[r²SCAN+U] NbV3O6 (R3, No. 146): calculated density = 5.29 g/cm³
[r²SCAN] Li2MgHfNb2W3O18 (P1): calculated density = 6.44 g/cm³, formation energy ΔE_cp relative to the most competing phases = 43 meV/atom, E_coh per atom = 6.37 eV atom⁻¹
[r²SCAN] Cs2RbAg (P21/m, No. 11): calculated density = 2.60 g/cm³, formation energy ΔE_cp relative to the most competing phases = 38 meV/atom, E_coh per atom = 1.22 eV atom⁻¹, DOS(E_F) = 0.63 per eV per atom
[r²SCAN] LiRhO2 (I41/amd, No. 141): calculated density = 6.19 g/cm³, formation energy ΔE_cp relative to the most competing phases = 106 meV/atom, E_coh per atom = 4.49 eV atom⁻¹, DOS(E_F) = 0.20 per eV per atom